First-principles data

crystal	space group	system	functional	energy at which optical absorption first reaches 10 per micrometre [eV]	optical reflectance for 589 nm light [%]	index of refraction at 589 nm	extinction coefficient κ (λ = 589 nm)	index of refraction at 193 nm	extinction coefficient κ (λ = 193 nm)	observed
Xe	Fm-3m	-	r2SCAN+D3(BJ)	7.667	4.721	1.555	0.000	1.806	0.000	Xe (solid, Fm-3m): refractive index = 1.49 (at 488 nm, 60 K)
Sc5Ga3N8	C222	-	TASK	3.274	23.46	2.878	0.005	2.802	1.543	-
CsAgCdTe2	I-4m2	-	GW (G₀W₀@r2SCAN)	3.320	22.20	2.781	0.045	1.837	2.157	-
CsClF6	R-3	-	mBJ	3.888	7.354	1.744	0.000	1.644	0.000	-
AuCl3	P2_1/c	strained +4.5% in shear between [001] and [010]	rev-vdW-DF2	1.532	28.50	2.245	1.425	2.013	0.275	-
Zn2Pb2SSe2Te	Amm2	-	hybrid DFT (HSE06)	2.174	32.11	3.594	0.269	1.640	1.922	-
NaHSe	P4/nmm	using the NaHS cell parameters	rev-vdW-DF2	4.255	14.17	2.208	0.001	2.428	1.877	-
Sn3PbO8	Pm	+1% isotropic strain within the (001) plane	DFT-PBEsol	2.327	19.88	2.542	0.381	2.175	0.547	-
Na2LiAsSe4	I-4	-	DFT (r2SCAN)	2.501	21.98	2.761	0.099	1.850	1.421	-
CaTiP2O8	C2/m	+2.4% isotropic strain within the (100) plane	DFT-PBEsol	3.085	13.32	2.150	0.000	1.880	0.384	-
La3Cu3Sb4	I-43d	under an applied pressure of 6 GPa	DFT (r2SCAN)	1.281	50.03	4.304	2.514	1.493	2.375	-
perovskite KYbF3	-	-	DFT-PBEsol	7.599	3.894	1.492	0.000	1.659	0.028	-
Ag2Li2TiS4	I-42m	uniaxial strain ε = +1% along [001]	DFT-PBEsol	2.198	31.76	3.557	0.291	2.023	0.995	-
MgZnGeO4	Cm	-	DFT-PBEsol	3.880	12.60	2.099	0.059	2.248	0.568	-
In2GaAlN4	Amm2	+0.5% uniaxial strain along [100]	AK13	2.987	18.39	2.475	0.236	2.364	1.091	-
NaCdF3	R3c	ε = +2% along [11-20], all other strain components zero	DD-PBE0	9.365	2.133	1.342	0.000	1.401	0.000	-